Computed values

HSE06 hybrid DFT predicts that InCdRhIr (F-43m, No. 216) has a B0 of 178 GPa. PET-MAD-S 1.6 (machine-learned potential) gives In3CuIrTi3 (P-6, No. 174) a B0 of 108 GPa. DFT (PBEsol) gives Be3MgS2Te2 (Amm2, No. 38) a B0 of 60 GPa. DFT (PBEsol) predicts that GaKGeBrCl5 (P1, No. 1) has a B0 of 15 GPa. HSE06 hybrid DFT gives RhMnTiGe (F-43m, No. 216) a B0 of 227 GPa. DFT (PBEsol) gives Zn6TeS4Se (Cm, No. 8) a B0 of 70 GPa. DFT (PBEsol) gives Ga2Cu2Zr (I4/mmm, No. 139) a B0 of 134 GPa. DFT (PBEsol) gives CuIrMg2N2 (Pmmm, No. 47) a B0 of 130 GPa. PET-OMat-S (machine-learned potential) predicts that Zn2Rh6CaSr3 (R3m, No. 160) has a B0 of 89 GPa. DFT (PBEsol) gives Sr2SbCl (R-3m) a B0 of 25 GPa. DFT (PBEsol) predicts that SnHgCu2S2Te2 (C2, No. 5) has a B0 of 61 GPa. SevenNet-0 (machine-learned potential) gives Zn3BeS4 (Amm2, No. 38) a B0 of 75 GPa. DFT (PBEsol) predicts that LiAg2NbS4 (P-42m) has a B0 of 21 GPa. PET-MAD-S 1.6 (machine-learned potential) predicts that Al5AsSb4 (R3m, No. 160) has a B0 of 54 GPa. DFT (PBEsol) gives Na2KH2F (Amm2, No. 38) a B0 of 26 GPa. optB88-vdW predicts that Rh2SrB2N (I4/mmm, No. 139) has a B0 of 175 GPa. DFT (PBEsol) gives Zn2Pt2AgLa (Cccm, No. 66) a B0 of 135 GPa. HSEsol gives AlCa3N3 (P4/mmm, No. 123) a B0 of 84 GPa. PET-MAD-S 1.6 (machine-learned potential) gives TaZr3CN3 (Amm2, No. 38) a B0 of 229 GPa. PET-OMAD-S (machine-learned potential) gives Ga5P3As2 (I-4m2, No. 119) a B0 of 72 GPa. DFT (PBEsol) gives CaBa4Se5 (R-3m, No. 166) a B0 of 42 GPa. DFT (PBEsol) predicts that CaMgSi (P63mc) has a B0 of 49 GPa. HSE06 hybrid DFT predicts that NiZrSi2 (P4/nmm, No. 129) has a B0 of 144 GPa. DFT (PBEsol) predicts that Pb2Ag2S3 (C2/m, No. 12) has a B0 of 37 GPa. DFT (PBEsol) gives ZnSrBa2 (P4/mmm, No. 123) a B0 of 15 GPa. SevenNet-0 (machine-learned potential) predicts that ZnBe2Hg2MgS6 (Cm, No. 8) has a B0 of 62 GPa. PET-OMat-S (machine-learned potential) gives PtScMg (Cmcm, No. 63) a B0 of 96 GPa. DFT (PBEsol) gives ZrMgSb (P4/nmm, No. 129) a B0 of 75 GPa. DFT (PBEsol) predicts that MgZn4S4Te (R3m) has a B0 of 66 GPa. DFT (PBEsol) gives Cd2Sr3BaSb4 (Cm, No. 8) a B0 of 35 GPa. DFT (PBEsol) predicts that AgAsF4 (P4/mmm) has a B0 of 98 GPa. r2SCAN meta-GGA predicts that SiGeC2 (P-4m2, No. 115) has a B0 of 209 GPa.